Calculated properties

We ran PBEsol on Nb2GaC MAX phase (P63/mmc) (-1.2% biaxial strain in the (11-20) plane) and found that its volume is 14.0 Å3/atom.
We ran r2SCAN on RbIrF6 (rubidium hexafluoroiridate(V)) (R-3m, #166) and found that its maximum spin magnetic moment on a single atom is 1.067 μ_B.